Q: What does r2SCAN+rVV10 give for rhombohedral Lu2SiI2 [R-3m, no. 166]?
A: The calculated difference between the minimum direct gap and the fundamental band gap of the freestanding monolayer is 0.51 eV, the depth of the highest occupied state below the vacuum level in an isolated layer is 4.61 eV, the vacuum potential step across an isolated monolayer is 0.00 eV, the calculated band gap shift of the free-standing single layer relative to the bulk is 0.05 eV and the net magnetic moment per unit area of a freestanding monolayer is 0 μB per nm².

Q: What does r2SCAN+rVV10 give for MgI2 [P-3m1]?
A: The calculated difference between the minimum direct gap and the fundamental band gap of the freestanding monolayer is 0.00 eV, the depth of the highest occupied state below the vacuum level in an isolated layer is 5.12 eV, the vacuum potential step across an isolated monolayer is 2.65 eV, the calculated band gap shift of the free-standing single layer relative to the bulk is 0.30 eV and the net magnetic moment per unit area of a freestanding monolayer is 0 μB per nm².

Q: What does r2SCAN+rVV10 give for tetragonal AuI [P42/ncm, no. 138]?
A: The calculated difference between the minimum direct gap and the fundamental band gap of the freestanding monolayer is 0.44 eV, the depth of the highest occupied state below the vacuum level in an isolated layer is 5.01 eV, the vacuum potential step across an isolated monolayer is 0.00 eV, the calculated band gap shift of the free-standing single layer relative to the bulk is 0.42 eV and the net magnetic moment per unit area of a freestanding monolayer is 0 μB per nm².

Task: estimate the r2SCAN+D4 result for monoclinic YGeCl5 [P21/m, no. 11].
Answer: calculated difference between the minimum direct gap and the fundamental band gap of the freestanding monolayer 0.05 eV, depth of the highest occupied state below the vacuum level in an isolated layer 6.67 eV, vacuum potential step across an isolated monolayer 0.00 eV, calculated band gap shift of the free-standing single layer relative to the bulk 0.26 eV and net magnetic moment per unit area of a freestanding monolayer 0 μB per nm²

Q: What does r2SCAN+rVV10 give for tetragonal Tl2BaF4 [I4/mmm, no. 139]?
A: The calculated difference between the minimum direct gap and the fundamental band gap of the freestanding monolayer is 0.32 eV, the depth of the highest occupied state below the vacuum level in an isolated layer is 6.10 eV, the vacuum potential step across an isolated monolayer is 0.00 eV, the calculated band gap shift of the free-standing single layer relative to the bulk is 0.92 eV and the net magnetic moment per unit area of a freestanding monolayer is 0 μB per nm².

Task: estimate the r2SCAN+rVV10 result for orthorhombic Cs2Sn2O3 [Pmn21, no. 31].
Answer: calculated difference between the minimum direct gap and the fundamental band gap of the freestanding monolayer 0.00 eV, depth of the highest occupied state below the vacuum level in an isolated layer 3.60 eV, vacuum potential step across an isolated monolayer 0.00 eV, calculated band gap shift of the free-standing single layer relative to the bulk 0.21 eV and net magnetic moment per unit area of a freestanding monolayer 0 μB per nm²

Task: estimate the r2SCAN+rVV10 result for Gd2SnI2 [P-3m1].
Answer: calculated difference between the minimum direct gap and the fundamental band gap of the freestanding monolayer 0.38 eV, depth of the highest occupied state below the vacuum level in an isolated layer 4.37 eV, vacuum potential step across an isolated monolayer 0.00 eV, calculated band gap shift of the free-standing single layer relative to the bulk 0.10 eV and net magnetic moment per unit area of a freestanding monolayer 0 μB per nm²

Q: What does r2SCAN+rVV10 give for GdSBr [Pmmn]?
A: The calculated difference between the minimum direct gap and the fundamental band gap of the freestanding monolayer is 0.18 eV, the depth of the highest occupied state below the vacuum level in an isolated layer is 7.10 eV, the vacuum potential step across an isolated monolayer is 0.00 eV, the calculated band gap shift of the free-standing single layer relative to the bulk is 0.01 eV and the net magnetic moment per unit area of a freestanding monolayer is 0 μB per nm².

Task: estimate the r2SCAN+D4 result for GeS [P-3m1].
Answer: calculated difference between the minimum direct gap and the fundamental band gap of the freestanding monolayer 0.23 eV, depth of the highest occupied state below the vacuum level in an isolated layer 6.46 eV, vacuum potential step across an isolated monolayer 0.56 eV, calculated band gap shift of the free-standing single layer relative to the bulk 1.27 eV and net magnetic moment per unit area of a freestanding monolayer 0 μB per nm²

Task: estimate the r2SCAN+rVV10 result for rhombohedral Cd3Zn2Cl10 [R-3m, no. 166].
Answer: calculated difference between the minimum direct gap and the fundamental band gap of the freestanding monolayer 0.01 eV, depth of the highest occupied state below the vacuum level in an isolated layer 8.35 eV, vacuum potential step across an isolated monolayer 0.00 eV, calculated band gap shift of the free-standing single layer relative to the bulk 0.03 eV and net magnetic moment per unit area of a freestanding monolayer 0 μB per nm²